{"compound": "(Lu, Ta):HfO2, antipolar orthorhombic Pbca, Lu/(all cations) = 12.5%, Ta/(all cations) = 12.5%", "system": "zero pressure, one Hf24Lu4Ta4O64 SQS", "method": "r²SCAN+rVV10", "effective coordination number of O": 3.4, "mean bond length of O [Å]": 2.126}
{"compound": "initially bare monoclinic ZrO2(-111), after replacing 0.8 O per nm² by 2 Br each", "system": "1.33 nm² cell", "method": "r²SCAN+rVV10", "remark": "from a provisional projection", "mean Br-Zr ICOHP (added Br bonded to 2 Zr) [eV]": -2.40, "mean Br-Zr bond order ICOBI (added Br bonded to 2 Zr)": 0.43}
{"compound": "C at the (11-22)[1-100] symmetric tilt grain boundary in hcp Ru", "system": "one solute atom per 0.95 nm²", "method": "RPBE", "remark": "only its sign in r2SCAN was checked against measurements", "Rice-Wang change in the work of separation per solute atom (negative if embrittling) (solute at its most stable site on either fracture surface) [eV]": -0.79}
{"compound": "CH3CH2NHCH3 adsorbed on Ni-terminated δ-Ni2Si(100) (axes b < a < c)", "method": "detailed balance with unit sticking on r²SCAN+rVV10//rev-vdW-DF2", "remark": "the same calculation in rev-vdW-DF2 missed its lab check on binding energies", "log10 of the desorption rate constant in s⁻¹ (200 °C)": -0.7, "log10 of the desorption rate constant in s⁻¹ (300 °C)": 2.4, "log10 of the desorption rate constant in s⁻¹ (400 °C)": 4.5}
{"compound": "SiH2N(CH3)2(ads) → N(CH3)2(ads) + SiH2(ads) on Mo(111)", "method": "harmonic transition-state theory on r²SCAN+rVV10//rev-vdW-DF2", "remark": "the same calculation in rev-vdW-DF2 missed its lab check on barriers", "log10 of the forward rate constant in s⁻¹ (200 °C)": 6.6, "log10 of the forward rate constant in s⁻¹ (300 °C)": 7.9, "log10 of the forward rate constant in s⁻¹ (400 °C)": 8.8, "log10 of the backward rate constant in s⁻¹ (300 °C, per site at unit coverages)": 5.4}
{"compound": "a-In–Ga–Zn–O with cation ratio In:Ga:Zn = 1:1:4", "system": "In atom (with a share of the trapped electrons; neighbours O at 2.08, 2.15, 2.24, 2.41 and 2.48 Å; nearest metal Ga at 2.58 Å; 1.77 Å from the defect) at an O vacancy holding one H (charge -1; as H on metal; the missing O was bonded to 1 In and 3 Zn; nearest metals Ga at 1.5 Å, In at 1.8 Å, Zn at 2.5 Å, Zn at 2.6 Å and Zn at 3.3 Å)", "method": "r²SCAN", "remark": "a learned potential made the glass; metals trap two of the electrons, and in HSE06 such forms are almost never as stable as charge +1", "gain of s electrons in the atom's sphere (relative to the same atom without the defect)": 0.09}
{"compound": "4H-SiC", "system": "Ni on the Si site (Ni_Si), 4H polytype, charge -2, spin 1, on the hexagonal site of Si, about C3v symmetry, nucleus: Si with 4 C at 1.82 to 1.91 Å, 3.1 Å from the atom with the most spin, mean of 3 alike", "method": "HSE06", "remark": "the isotropic part lacks core polarization", "principal ²⁹Si hyperfine value (smallest in size) [MHz]": 2.03, "principal ²⁹Si hyperfine value (middle in size) [MHz]": 3.87, "principal ²⁹Si hyperfine value (largest in size) [MHz]": 4.37}
{"compound": "hydrogen-covered AlN(000-1)", "system": "reaction H(g) + H* → H2(g) (abstraction by a radical) at a surface N atom, θ(H) = 3/4, in-plane cell area 1.00 nm²", "method": "HSE06-D3(BJ)//r²SCAN+rVV10", "remark": "r2SCAN+rVV10 missed its lab check on barriers", "activation barrier (from the adsorbed state) [eV]": 0.43, "transition-state energy (relative to the separated reactants) [eV]": 0.42, "reverse barrier (from the adsorbed products) [eV]": 0.19, "overall barrier (largest rise from any state to a later one, desorption included) [eV]": 0.43}
{"compound": "short-circuited MoN(0001)/Pca2_1-ZrO2(111)/MoN(0001) heterostructure with each electrode terminated by its N plane", "system": "6 cation planes thick, NiAs-type MoN strained to fit the film, abrupt single-domain model, polarization counted from cubic fluorite, at the interface that the polarization points away from", "method": "r²SCAN+rVV10", "remark": "not checked against measurements; an electrode reconstructed; the film became distorted at an interface", "areal density of contacts from the film's O to the electrode's N [per nm²]": 4.4, "shortest length of contacts from the film's O to the electrode's N [Å]": 1.32, "mean length of contacts from the film's O to the electrode's N [Å]": 1.34, "areal density of contacts from the film's Zr to the electrode's N [per nm²]": 6.6, "shortest length of contacts from the film's Zr to the electrode's N [Å]": 2.44, "mean length of contacts from the film's Zr to the electrode's N [Å]": 2.50}
{"compound": "the gas-phase dissociative electron attachment e⁻ + IrCp(C2H4)(CO) → IrCp(C2H4)⁻ + CO", "method": "B2GP-PLYP-D3(BJ)//ωB97X-D3(BJ)", "remark": "not checked against measurements", "thermochemical threshold energy at 0 K [eV]": 1.97}
{"compound": "gas-phase dissociative electron attachment e⁻ + BMe(OEt) → BMe + OEt⁻", "method": "PBE0-D3(BJ)//ωB97X-D3(BJ)", "remark": "not checked against measurements", "thermochemical threshold energy at 0 K [eV]": 3.32}
{"compound": "a-In–Ga–Zn–O with cation ratio In:Ga:Zn = 2:1:3", "system": "In atom (bonded to 5 O; 2.84 Å from the defect) at interstitial H (charge -1; as a hydroxyl; nearest metals In at 2.5 Å, Zn at 2.7 Å, In at 2.8 Å, In at 2.8 Å and In at 3.1 Å)", "method": "LAK on r²SCAN geometries", "remark": "such values missed their lab check, which had only other elements; a learned potential made the glass; it may ionize in a larger cell; metals trap two of the electrons, and in HSE06 such forms are almost never as stable as charge +1; includes a lasting rearrangement of the glass", "quadrupole coupling C_Q of ¹¹⁵In [MHz]": 135}
{"compound": "amorphous InGaZnO4", "system": "Zn atom (bonded to 4 O; 3.75 Å from the defect) at an O vacancy holding one H (charge +1; as H on metal; the missing O was bonded to 1 In, 1 Ga and 1 Zn; nearest metals Ga at 1.7 Å, Zn at 2.1 Å, In at 2.3 Å, Zn at 2.8 Å and Zn at 3.0 Å)", "method": "LAK on r²SCAN geometries", "remark": "such values missed their lab check; a learned potential made the glass", "quadrupole coupling C_Q of ⁶⁷Zn [MHz]": 13.0}
{"compound": "aqueous-phase reaction between S(O)2(OH)(OOH) and GeH2(SiH3)2 forming H2SO4 and GeH2(SiH3)(OSiH3)", "system": "pure water as a continuum only, non-dissociated solutes at 1 mol/L", "method": "DLPNO-CCSD(T)/CBS//B3LYP-D4 plus ωB97M-V/SMD solvation", "remark": "checked against only a few measurements", "Gibbs energy of reaction at 25 °C [kJ/mol]": -444.2}
{"compound": "polar orthorhombic (Pca21) HfO2 with Sn on 6.25% of the cation sites", "system": "coherently strained (111) film, 0% biaxial, disorder represented by one Hf30Sn2O64 quasirandom cell, single ferroelectric domain, 1-axis long, 3-axis parallel to the fluorite-referenced polarization", "method": "r²SCAN", "remark": "not checked against measurements", "piezoelectric constant d33,f of a clamped film (along its normal) [pm/V]": -2.50}
{"compound": "B-Ta2O5", "system": "Ru on the Ta site (Ru_Ta)", "method": "r²SCAN", "remark": "the spin is unsure", "unpaired electrons (charge -3)": 0.0, "local moment on the Ru atom (charge +2, in its PAW sphere) [μB]": 0.57, "local moment on the Ru atom (charge +1, in its PAW sphere) [μB]": 1.27, "local moment on the Ru atom (charge 0, in its PAW sphere) [μB]": 1.93, "local moment on the Ru atom (charge -1, in its PAW sphere) [μB]": 1.42, "local moment on the Ru atom (charge -2, in its PAW sphere) [μB]": 0.82}
{"compound": "Ca2Pd3Sb4", "space_group": "I4/mmm", "system": "r2SCAN structure", "method": "LAK + Boltzmann transport with a constant relaxation time", "remark": "the same calculation in r2SCAN missed its lab check on Hall coefficients for a constant mean free path; a component's sign depends on the scattering that is assumed; may not be converged; so anisotropic that a polycrystal's value can lie far from the mean", "ordinary weak-field Hall coefficient at 295 K (negative if electron-like) (field along a) [×10⁻¹⁰ m³/C]": 1.18, "ordinary weak-field Hall coefficient at 295 K (negative if electron-like) (field along c) [×10⁻¹⁰ m³/C]": -3.73, "ordinary weak-field Hall coefficient at 295 K (negative if electron-like) (averaged over directions) [×10⁻¹⁰ m³/C]": -0.461}
{"compound": "clean Ir(111)", "system": "ordered monolayer of the thiol C8H18S (R-SH → RS* + ½ H2, R = octyl), surface density 4.49 molecules per nm², 2 in each cell", "method": "rev-vdW-DF2", "remark": "this kind of calculation missed its lab check; such changes were mostly too negative", "change in work function on coating [eV]": -2.12}
{"compound": "SiO2 on (1-100) 4H-SiC", "system": "O atom (bonded to 2 Si at 1.69 to 1.70 Å with an angle of 151°; 5.3 Å into the amorphous SiO2 from the interface) in a stack", "method": "HSE06 ΔSCF", "remark": "atoms' shifts narrowly missed their lab check; one small model of the interface", "core-level O 1s binding-energy shift (relative to the mean line inside the amorphous SiO2) [eV]": 0.34}
{"compound": "H2F3⁻-induced splitting of Si(OSiH3)(OH)2-OSiH3 (SiO2 model cluster) at its Si–O bond under aqueous conditions", "system": "3 additional explicit water molecules, 1 M etchant, associative mechanism", "method": "ωB97M-V/SMD//B3LYP-D4", "remark": "this method missed its lab check", "electronic energy of the reactant complex relative to the separated reactants [kJ/mol]": -60.9, "electronic energy of the first transition state relative to the separated reactants (Si-F forms) [kJ/mol]": -33.0, "electronic energy of the intermediate relative to the separated reactants (adduct) [kJ/mol]": -47.5, "electronic energy of the second transition state relative to the separated reactants (Si-O breaks and 2 H transfers) [kJ/mol]": -38.4, "electronic energy of the product complex relative to the separated reactants [kJ/mol]": -64.9}
{"compound": "amorphous Ga-Zn oxide (Ga:Zn = 1:5)", "system": "O atom (bonded to 1 Ga and 2 Zn at 1.81 to 1.96 Å), defect-free, quenched sample 2", "method": "LAK on r²SCAN geometries", "remark": "such values missed their lab check; a learned potential made the glass", "quadrupole coupling C_Q of ¹⁷O [MHz]": 4.60}
{"compound": "hydroxylated α-cristobalite SiO2(101) (single silanols, 4.9 OH/nm²)", "system": "gain peak (mostly the antisymmetric C-H stretch of CH3 bonded to N) in the infrared difference spectrum (after less before, reacting groups only, field normal to the surface, 20 cm-1 line width) of the step O-H* + Hf(NEtMe)4 → O-Hf(NEtMe)3* + HNEtMe, 1.6 nm² supercell", "method": "r²SCAN+rVV10", "remark": "not checked against measurements; the product may have lower forms", "infrared intensity gained (per cell, as that of one line of the same height) [km/mol]": 37}
{"compound": "MoSi2", "space_group": "I4/mmm", "system": "Zn on the Mo site (Zn_Mo)", "method": "r²SCAN", "remark": "not checked against measurements", "formation energy relative to that of Zn's most stable site (extreme Mo-rich limit, where a native defect costs no energy) [eV]": 6.82, "formation energy relative to that of Zn's most stable site (extreme Si-rich limit, where a native defect costs no energy) [eV]": 0.00, "formation energy relative to that of Zn's most stable site (chemical potentials midway between their two extremes) [eV]": 2.39}
{"compound": "gas-phase dissociative ionization e⁻ + BEtCl → BCl + C2H5⁺ + 2 e⁻", "method": "r²SCAN-D4//ωB97X-D3(BJ)", "remark": "not checked against measurements", "thermochemical threshold energy at 0 K [eV]": 11.10}
{"compound": "a-In–Ga–Zn–O with cation ratio In:Ga:Zn = 3:2:1", "system": "In atom (neighbours O at 2.15, 2.15, 2.15 and 2.31 Å; H at 2.19 Å; nearest metal Ga at 2.89 Å; 1.83 Å from the defect) at an O vacancy holding one H (charge 0; as H on metal; the missing O was bonded to 1 In, 2 Ga and 1 Zn; nearest metals In at 1.8 Å, Ga at 2.0 Å, Zn at 2.2 Å, Ga at 2.5 Å and Ga at 3.5 Å)", "method": "HSE06 on r²SCAN geometries", "remark": "not checked against measurements; a learned potential made the glass; it may ionize in a larger cell; this method's Ga and In couplings were 30 to 70% too small in two measured radicals; the isotropic part lacks core polarization; this form is never the stable one in HSE06", "isotropic ¹¹⁵In hyperfine coupling [MHz]": 1423, "principal ¹¹⁵In hyperfine value (smallest in size) [MHz]": 1371, "principal ¹¹⁵In hyperfine value (middle in size) [MHz]": 1377, "principal ¹¹⁵In hyperfine value (largest in size) [MHz]": 1521}
{"compound": "cleavage of the Si–H bond in the Si(GeH3)(OH)2–H cluster model of SiGe by OH⁻ in aqueous solution", "system": "3 additional explicit water molecules, 1 M etchant, associative mechanism", "method": "ωB97M-V/SMD//B3LYP-D4", "remark": "this method missed its lab check", "Gibbs energy barrier at 25 °C (largest rise from the reactants or any minimum reached first) [kJ/mol]": 47.6, "log10 of the Eyring rate per bond in s⁻¹ (25 °C, 1 mol/L of etchant)": 4.5, "log10 of the second-order Eyring rate constant per bond in L mol⁻¹ s⁻¹ (25 °C, dilute limit)": 6.3}
{"compound": "gas-phase dissociative ionization e⁻ + AlCpH2 → AlH2⁺ + Cp + 2 e⁻", "method": "B2GP-PLYP-D3(BJ)//ωB97X-D3(BJ)", "remark": "not checked against measurements", "thermochemical threshold energy at 0 K [eV]": 10.44}
{"compound": "W(110) with adsorbed CF4", "method": "detailed balance with unit sticking on optB88-vdW//rev-vdW-DF2", "remark": "the same calculation in rev-vdW-DF2 missed its lab check on binding energies", "log10 of the desorption rate constant in s⁻¹ (200 °C)": 12.9, "log10 of the desorption rate constant in s⁻¹ (300 °C)": 13.1, "log10 of the desorption rate constant in s⁻¹ (400 °C)": 13.1}
{"compound": "gaseous TeBr", "system": "name: tellurium monobromide", "method": "ωB97M-V//ωB97X-D3(BJ)", "remark": "not checked against measurements", "vertical ionization energy [eV]": 8.76, "adiabatic ionization energy [eV]": 8.72, "vertical electron affinity [eV]": 2.19, "adiabatic electron affinity [eV]": 2.32, "anion vertical detachment energy [eV]": 2.37}
{"compound": "dissociation of adsorbed Ir(CH2CHCH2)2 into adsorbed Ir(CH2CHCH2)(CH2CHCH) and H on the Al/Ir-terminated IrAl(110) surface", "method": "harmonic transition-state theory on optB88-vdW//rev-vdW-DF2", "remark": "the same calculation in rev-vdW-DF2 missed its lab check on barriers; a bond is so stretched that an adsorbate may be little more than its pieces", "log10 of the forward rate constant in s⁻¹ (200 °C)": 11.9, "log10 of the forward rate constant in s⁻¹ (300 °C)": 12.1, "log10 of the forward rate constant in s⁻¹ (400 °C)": 12.2}
{"compound": "rutile TiO2 supercell (8 formula units) with 1 Ge substituting for Ti", "system": "coherent (101) epilayer on SnO2 substrate, SG P1", "method": "r²SCAN+rVV10", "remark": "not checked against measurements", "share of O in the valence band edge": 0.96, "share of Ti in the conduction band edge": 0.89, "share of O in the conduction band edge": 0.08}
{"compound": "initially clean NiSi(010) (Pnma setting, b the shortest axis) after adsorption of 14.2 H/nm²", "system": "surface unit cell of 1.13 nm²", "method": "r²SCAN+rVV10", "remark": "a rebuilt layer, which a real surface needn't reach; the starting surface has a lower form", "mean Bader charge before the modification (surface Si bonded to 1 H of the added atoms) [e]": 0.29, "mean Bader charge after the modification (surface Si bonded to 1 H of the added atoms) [e]": 1.19, "mean length of the intact back bonds to Ni, Si before the modification (surface Si bonded to 1 H of the added atoms) [Å]": 2.365, "mean length of the intact back bonds to Ni, Si after the modification (surface Si bonded to 1 H of the added atoms) [Å]": 2.344}